{"compound": "Ta4MoC4", "space_group": "I4/m", "method": "SCAN+rVV10", "N(E) within ~0.2 eV of E_F [states/eV per atom]": 0.228}
{"compound": "FeIr2Rh", "space_group": "I-4m2, no. 119", "system": "at 6 gigapascals", "method": "DFT-LDA", "N(E) within ~0.2 eV of E_F [states/eV per atom]": 1.178, "average band velocity magnitude at E_F [10⁵ m/s]": 4.318, "spin polarization ratio near the Fermi energy [%]": -2.42, "largest local spin magnetic moment μ_spin [μ_B]": 1.033}
{"compound": "TiHfIr2", "space_group": "P4/mmm", "system": "on the lattice of ScHfIr2", "method": "MS1", "N(E) within ~0.2 eV of E_F [states/eV per atom]": 0.825, "average band velocity magnitude at E_F [10⁵ m/s]": 2.942}
{"compound": "ScZrAu6", "space_group": "P4/mmm", "method": "optB88-vdW", "N(E) within ~0.2 eV of E_F [states/eV per atom]": 0.930}
{"compound": "BaSrCuGa", "space_group": "R3m, no. 160", "method": "HSEsol", "N(E) within ~0.2 eV of E_F [states/eV per atom]": 0.639, "average band velocity magnitude at E_F [10⁵ m/s]": 2.968}
{"compound": "SrAlSi", "space_group": "I41md", "system": "on the lattice of SrGaSi", "method": "DFT (PBEsol)", "N(E) within ~0.2 eV of E_F [states/eV per atom]": 0.421, "direction-averaged Drude plasma frequency [eV]": 3.835, "ħω_p,ab [eV]": 3.962, "Drude ħω_p (c-axis component) [eV]": 3.568, "(ρλ)_avg over directions [10⁻¹⁶ Ω m²]": 18.37, "product of resistivity and electron mean free path in the ab plane [10⁻¹⁶ Ω m²]": 17.84}
{"compound": "BaPtCu", "space_group": "P-6m2, no. 187", "method": "r2SCAN meta-GGA", "N(E) within ~0.2 eV of E_F [states/eV per atom]": 0.361, "average band velocity magnitude at E_F [10⁵ m/s]": 6.435, "direction-averaged Drude plasma frequency [eV]": 4.018, "ħω_p,ab [eV]": 4.546, "Drude ħω_p (c-axis component) [eV]": 2.666, "(ρλ)_avg over directions [10⁻¹⁶ Ω m²]": 19.92}
{"compound": "cubic perovskite BaMoO3", "space_group": "Pm-3m", "system": "-1% uniaxial strain along [111]", "method": "HSE06 hybrid DFT", "N(E) within ~0.2 eV of E_F [states/eV per atom]": 0.316, "energy relative to the unstrained structure [meV per atom]": 0.906, "uniaxial tensile stress (negative in compression) [GPa]": -2.313}